Simulation summary

## monoclinic ordered CaBr₁.₅Cl₀.₅ (Pm)
MS2 results
remark: doubtful: it includes the strain energy of another functional's geometry
energy relative to the composition-weighted average of CaBr₂ and CaCl₂ in their Pnnm forms: 2.884 meV atom⁻¹